First-principles data

(110) surface of diamond covered with hydrogen except at the reaction site, reaction C2H4(g) → C2H4* (addition to dangling bonds; one C atom bonds to the bare site) at a bare C atom, neighbouring C capped by H, 1.07 nm² simulation cell by ωB97M-V//r2SCAN+rVV10 (remark: not checked against measurements) → ΔE_ads before reaction (negative if bound) -0.25 eV, reaction energy from separated reactants to product -0.11 eV